DFT results

## K3H2F (P-3m1)
PBEsol results
formation energy: -1.06 eV/atom

## In2Al2N3As (Cm)
PBEsol results
formation energy: -0.37 eV/atom